Computed values

Calculations on Na2MgSn (P63/mmc, #194) with r2SCAN yield a hole mass (in the ab plane) of 0.35 m_e and a hole mass (along c) of 14 m_e.
With r2SCAN, we obtain for Na2ZnPd2O6 (C2/m, #12) a hole mass (at 17° from [10−1]) of 2.4 m_e, a hole mass (along b) of 4.0 m_e and a hole mass (at 12° from [101]) of 14 m_e.